Calculated properties

r2SCAN meta-GGA predicts that La2CrNpS6 in P21/c has a nearest-neighbour bond length d(Cr–S) of 2.44 angstrom, a nearest-neighbour bond length d(Np–S) of 2.73 angstrom and a nearest-neighbour bond length d(La–S) of 2.88 angstrom.